Simulation summary

According to vdW-DF3-opt1, TiNi₂Cu (#59) has a DOS within ~0.4 eV of E_F of 0.564 states/eV per atom.
At the DFT-r2SCAN level, Y₄IrSi₇ (#65) (pair in the close arrangement) shows a DOS within ~0.4 eV of E_F of 0.398 states/eV per atom.